1. low-density a-InGaZnO4 model with ρ = 4.75 g·cm⁻³, O atom (bonded to 2 In and 2 Zn; 3.52 Å from the defect) at interstitial H (charge +1; as a hydroxyl; nearest metals In at 2.8 Å, In at 2.8 Å, Ga at 2.8 Å, In at 2.9 Å and Ga at 2.9 Å): r2SCAN (remark: such values missed their lab check; a learned potential made the glass) ¹⁷O quadrupole coupling C_Q (eQV_zz/h) -2.85 MHz, quadrupole asymmetry parameter η 0.61